Simulation summary

r²SCAN with half a core hole run on a-InGaZnO (In:Ga:Zn = 1:4:1), O atom (neighbours Ga at 1.81 Å (which has 4 O), Ga at 1.90 Å (3 O), Ga at 2.04 Å (5 O); 2.89 Å from the defect) at an O vacancy (charge 0; the missing O was bonded to 1 In and 2 Ga; nearest metals Ga at 1.3 Å, Ga at 1.6 Å, In at 2.2 Å, In at 3.4 Å and Ga at 3.4 Å) (remark: such values missed their lab check; a learned potential made the glass) finished: O K-edge XANES onset shift (same atom, with defect minus without) = -0.26 eV, change in oxygen K-edge X-ray absorption centroid energy from that of the same atom without the defect = 0.04 eV
r²SCAN with half a core hole run on a-InGaZnO (In:Ga:Zn = 2:3:1), O atom (neighbours Ga at 1.90 Å (which has 5 O), Ga at 1.98 Å (4 O), In at 2.11 Å (5 O), Zn at 2.20 Å (5 O); 2.47 Å from the defect) at an O vacancy (charge 0; the missing O was bonded to 2 In and 2 Ga; nearest metals Ga at 1.6 Å, In at 1.8 Å, In at 2.5 Å, Ga at 2.8 Å and Zn at 2.9 Å) (remark: such values missed their lab check; a learned potential made the glass) finished: O K-edge XANES onset shift (same atom, with defect minus without) = -0.65 eV, change in oxygen K-edge X-ray absorption centroid energy from that of the same atom without the defect = -0.57 eV
LAK with a full core hole on r²SCAN geometries run on a-InGaZnO (In:Ga:Zn = 3:2:1), O atom (of a hydroxyl; neighbours Ga at 1.92 Å (which has 4 O), In at 2.17 Å (6 O), In at 2.46 Å (6 O); H at 0.998 Å; 1.0 Å from the defect) at interstitial H (charge +1; as a hydroxyl; nearest metals Ga at 2.5 Å, In at 2.6 Å, Ga at 2.6 Å, In at 2.7 Å and In at 2.8 Å) (remark: such values missed their lab check; a learned potential made the glass) finished: O K-edge XANES onset shift (same atom, with defect minus without) = 2.50 eV, change in oxygen K-edge X-ray absorption centroid energy from that of the same atom without the defect = 1.16 eV
r²SCAN with a full core hole run on amorphous In-Ga-Zn oxide (In:Ga:Zn = 2:1:1), O atom (neighbours Ga at 1.87 Å (which has 5 O), In at 2.08 Å (4 O), In at 2.21 Å (5 O); 1.61 Å from the defect) at an O vacancy (charge +2; the missing O was bonded to 2 In, 1 Ga and 1 Zn; nearest metals In at 2.1 Å, Ga at 2.4 Å, In at 2.7 Å, Zn at 2.7 Å and In at 3.5 Å) (remark: such values missed their lab check; a learned potential made the glass) finished: O K-edge XANES onset shift (same atom, with defect minus without) = -0.07 eV, change in oxygen K-edge X-ray absorption centroid energy from that of the same atom without the defect = -0.19 eV
r²SCAN with a full core hole run on amorphous Ga-Zn oxide (Ga:Zn = 1:5), O atom (of a hydroxyl; neighbours Zn at 1.94 Å (which has 4 O), Zn at 2.05 Å (4 O), Zn at 2.07 Å (4 O); H at 1.003 Å; 1.0 Å from the defect) at interstitial H (charge +1; as a hydroxyl; nearest metals Zn at 2.4 Å, Zn at 2.4 Å, Zn at 2.6 Å, Zn at 2.8 Å and Zn at 2.8 Å) (remark: such values missed their lab check; a learned potential made the glass; includes a lasting rearrangement of the glass) finished: O K-edge XANES onset shift (same atom, with defect minus without) = 1.82 eV, change in oxygen K-edge X-ray absorption centroid energy from that of the same atom without the defect = 0.91 eV
r²SCAN with a full core hole run on a-InGaZnO (In:Ga:Zn = 4:1:1), O atom (of a hydroxyl; neighbours In at 2.28 Å (which has 6 O), In at 2.41 Å (6 O), In at 2.48 Å (6 O); H at 0.965 Å; 0.97 Å from the defect) at interstitial H (charge +1; as a hydroxyl; nearest metals In at 2.7 Å, Zn at 2.7 Å, Zn at 2.8 Å, In at 2.8 Å and In at 2.9 Å) (remark: such values missed their lab check; a learned potential made the glass) finished: O K-edge XANES onset shift (same atom, with defect minus without) = 1.72 eV, change in oxygen K-edge X-ray absorption centroid energy from that of the same atom without the defect = 1.07 eV
r²SCAN with a full core hole run on glassy Ga2O3, O atom (of a hydroxyl; neighbours Ga at 2.05 Å (which has 6 O), Ga at 2.12 Å (5 O), Ga at 2.19 Å (5 O); H at 0.979 Å; 0.98 Å from the defect) at interstitial H (charge +1; as a hydroxyl; nearest metals Ga at 2.5 Å, Ga at 2.5 Å, Ga at 2.6 Å, Ga at 2.8 Å and Ga at 2.8 Å) (remark: such values missed their lab check; a learned potential made the glass) finished: O K-edge XANES onset shift (same atom, with defect minus without) = 1.27 eV, change in oxygen K-edge X-ray absorption centroid energy from that of the same atom without the defect = 0.53 eV
LAK with a full core hole on r²SCAN geometries run on glassy In2O3, O atom (of a hydroxyl; neighbours In at 2.23 Å (which has 5 O), In at 2.31 Å (5 O), In at 2.38 Å (5 O); H at 0.980 Å; 0.98 Å from the defect) at interstitial H (charge +1; as a hydroxyl; nearest metals In at 2.6 Å, In at 2.7 Å, In at 2.8 Å, In at 2.9 Å and In at 2.9 Å) (remark: such values missed their lab check; a learned potential made the glass) finished: O K-edge XANES onset shift (same atom, with defect minus without) = 2.34 eV, change in oxygen K-edge X-ray absorption centroid energy from that of the same atom without the defect = 0.98 eV
r²SCAN with a full core hole run on amorphous In-Ga oxide (In:Ga = 2:1), O atom (neighbours In at 2.02 Å (which has 5 O), In at 2.05 Å (5 O), In at 2.19 Å (6 O); 2.14 Å from the defect) at an O vacancy (charge +2; the missing O was bonded to 4 In; nearest metals In at 2.3 Å, In at 2.3 Å, In at 2.5 Å, In at 2.7 Å and Ga at 3.8 Å) (remark: such values missed their lab check; a learned potential made the glass) finished: O K-edge XANES onset shift (same atom, with defect minus without) = -0.97 eV, change in oxygen K-edge X-ray absorption centroid energy from that of the same atom without the defect = -0.10 eV
r²SCAN with half a core hole run on amorphous InGaZnO4 (cooled at 270 K/ps), O atom (of a hydroxyl; neighbours Zn at 2.06 Å (which has 4 O), In at 2.11 Å (5 O), Zn at 2.26 Å (5 O); H at 0.978 Å; 0.98 Å from the defect) at interstitial H (charge +1; as a hydroxyl; nearest metals Zn at 2.2 Å, Ga at 2.4 Å, Zn at 2.6 Å, Zn at 2.7 Å and In at 2.7 Å) (remark: such values missed their lab check; a learned potential made the glass) finished: O K-edge XANES onset shift (same atom, with defect minus without) = 1.55 eV, change in oxygen K-edge X-ray absorption centroid energy from that of the same atom without the defect = 1.07 eV
LAK with a full core hole on r²SCAN geometries run on amorphous In-Zn oxide (In:Zn = 1:5), O atom (neighbours Zn at 1.89 Å (which has 4 O), Zn at 1.95 Å (4 O), Zn at 1.98 Å (4 O), Zn at 2.05 Å (4 O); 3.9 Å from the defect) at an O vacancy (charge +2; the missing O was bonded to 2 In and 2 Zn; nearest metals In at 2.2 Å, Zn at 2.2 Å, In at 2.4 Å, Zn at 2.5 Å and Zn at 3.2 Å) (remark: such values missed their lab check; a learned potential made the glass; the structure isn't a minimum in HSE06) finished: O K-edge XANES onset shift (same atom, with defect minus without) = 0.38 eV, change in oxygen K-edge X-ray absorption centroid energy from that of the same atom without the defect = -0.01 eV
r²SCAN with a full core hole run on non-crystalline In-Zn oxide of metal composition In:Zn = 5:1, O atom (neighbours Zn at 2.05 Å (which has 5 O), In at 2.14 Å (5 O), In at 2.17 Å (6 O), In at 2.17 Å (5 O); 3.39 Å from the defect) at an O vacancy (charge +2; the missing O was bonded to 3 In and 1 Zn; nearest metals Zn at 1.3 Å, In at 2.3 Å, In at 2.4 Å, In at 2.9 Å and Zn at 3.2 Å) (remark: such values missed their lab check; a learned potential made the glass; includes a lasting rearrangement of the glass) finished: O K-edge XANES onset shift (same atom, with defect minus without) = -0.25 eV, change in oxygen K-edge X-ray absorption centroid energy from that of the same atom without the defect = -0.06 eV
LAK with a full core hole on r²SCAN geometries run on a-InGaZnO (In:Ga:Zn = 3:1:1), O atom (neighbours Ga at 1.88 Å (which has 5 O), Zn at 1.95 Å (4 O), In at 2.11 Å (6 O); 2.21 Å from the defect) at an O vacancy (charge +2; the missing O was bonded to 1 In and 2 Ga; nearest metals Ga at 2.1 Å, Ga at 2.2 Å, In at 2.8 Å, In at 3.4 Å and In at 3.5 Å) (remark: such values missed their lab check; a learned potential made the glass) finished: O K-edge XANES onset shift (same atom, with defect minus without) = 0.01 eV, change in oxygen K-edge X-ray absorption centroid energy from that of the same atom without the defect = -0.28 eV
r²SCAN with a full core hole run on non-crystalline In-Zn oxide of metal composition In:Zn = 2:1, O atom (of a hydroxyl; neighbours Zn at 1.96 Å (which has 4 O), In at 2.18 Å (6 O); H at 0.979 Å; 0.98 Å from the defect) at interstitial H (charge +1; as a hydroxyl; nearest metals Zn at 2.4 Å, Zn at 2.5 Å, In at 2.6 Å, Zn at 2.6 Å and Zn at 3.0 Å) (remark: such values missed their lab check; a learned potential made the glass) finished: O K-edge XANES onset shift (same atom, with defect minus without) = 1.73 eV, change in oxygen K-edge X-ray absorption centroid energy from that of the same atom without the defect = 1.30 eV
r²SCAN with half a core hole run on a-InGaZnO (In:Ga:Zn = 2:1:2), O atom (neighbours Ga at 1.83 Å (which has 4 O), Zn at 1.97 Å (3 O), In at 2.13 Å (4 O); 2.75 Å from the defect) at an O vacancy (charge 0; the missing O was bonded to 2 In and 1 Zn; nearest metals In at 1.7 Å, In at 1.9 Å, Zn at 2.0 Å, Zn at 2.9 Å and Ga at 3.6 Å) (remark: such values missed their lab check; a learned potential made the glass) finished: O K-edge XANES onset shift (same atom, with defect minus without) = -0.70 eV, change in oxygen K-edge X-ray absorption centroid energy from that of the same atom without the defect = -0.26 eV
LAK with a full core hole on r²SCAN geometries run on a-InGaZnO (In:Ga:Zn = 5:1:6), O atom (of a hydroxyl; neighbours Zn at 2.01 Å (which has 4 O), In at 2.21 Å (6 O), In at 2.22 Å (6 O); H at 0.984 Å; 0.98 Å from the defect) at interstitial H (charge +1; as a hydroxyl; nearest metals Zn at 2.4 Å, Ga at 2.5 Å, In at 2.7 Å, In at 2.7 Å and In at 3.0 Å) (remark: such values missed their lab check; a learned potential made the glass; includes a lasting rearrangement of the glass) finished: O K-edge XANES onset shift (same atom, with defect minus without) = 1.69 eV, change in oxygen K-edge X-ray absorption centroid energy from that of the same atom without the defect = 1.04 eV